Calculations on Ta3AsP2 (P-6m2, no. 187) with r²SCAN (remark: doubtful) yield a phonon contribution to the basal-plane electrical resistivity at 300 K of 31.18 μΩ·cm, a ρph(300 K) along c of 14.63 μΩ·cm, an EPC constant λ of 0.082 and an electron mean free path λ (300 K) of 24.28 nm.
Calculations on LuLa3O6 (P3m1, no. 156) (+3.6% uniaxial strain along [0001]) with PBEsol yield a softest optical mode frequency at q = 0 (negative if unstable) of 51.99 cm⁻¹, an average high-frequency dielectric constant of 4.800, an orientationally averaged refractive index in the long-wavelength limit of 2.191 and an optical anisotropy Δn (ne − no) of -0.045.
Calculations on Mg2BaO3 (Immm, no. 71) (-1.5% biaxial strain in the (010) plane) with PBEsol yield a theoretical minimum direct band gap of 3.386 eV.
With HSE06, we obtain for face-centered cubic gold (+1.5% biaxial strain in the (111) plane) a DOS within ~0.2 eV of EF of 0.235 states/eV per atom, a ⟨vF⟩ of 16.32 10⁵ m/s and an average in-plane normal stress (+ tensile, − compressive) of 1.767 GPa.
Calculations on Sr4Zn2SbAsBi2 (Cm, no. 8) with PBEsol (remark: without LO-TO splitting) yield an ω_max(Γ) of 213 cm⁻¹.
With r²SCAN, we obtain for MgRb4P2 (R-3m, no. 166) (remark: without LO-TO splitting) an ω_max(Γ) of 473 cm⁻¹.
With LDA, we obtain for TiV2SiC4 (P3m1, no. 156) (+1.5% uniaxial strain along [0001]) a mean atomic volume of 11.1 Å^3/atom.
With r²SCAN, we obtain for NiMoZrSi3 (Amm2, no. 38) (on the lattice of ZrHfNiSi3) (remark: without LO-TO splitting) an ω_max(Γ) of 374 cm⁻¹.